DFT-r2SCAN gives a missing silicon atom with 2 added H near the interface of amorphous SiO2 on amorphous InGaZnO4 (in the amorphous SiO2, 1.8 Å away from interface 1) (remark: one site in one model; includes a wider rearrangement of the stack; an unsure charge correction; not checked against measurements) an energy gained by binding 2 separate interstitial H atoms from 4.1 Å into a-SiO2 (positive if bound), EF at the bottom of the a-InGaZnO4 conduction band of 4.72 eV.